{"compound": "MgO", "space_group": "#225", "system": "N_O-Li_Mg complex, charge 0, S = 1, approximately C2v symmetry", "method": "PBEsol on HSE06 geometries", "N↑ − N↓ summed over all Li atoms [electrons]": 0.02, "N↑ − N↓ summed over all Mg atoms [electrons]": 0.06, "N↑ − N↓ summed over all N atoms [electrons]": 1.36, "N↑ − N↓ summed over all O atoms [electrons]": 0.56}